Formula, Space group, System, Functional, Remark, Result
C12H12Cl4N2Pt, P-1, -, HSE06+D3(BJ), doubtful: it includes the strain energy of another functional's geometry, enthalpy of formation -0.20 eV/atom
Cd3 Se3 Te2 Zn2, "Cm, #8", "-2.25% uniaxial strain along [100], other dimensions held", DFT-HSE06, -, calculated energy band gap 1.45 eV
Al2 Mn1 V1, "P4/mmm, #123", -3% biaxial strain in the (001) plane, DFT-PBEsol, -, out-of-plane strain ε_⊥ for the (001) orientation 4.407 %
Au9ZnGa2, P4/mmm, -, DFT-PBEsol, -, absorption index k at 193 nm 1.783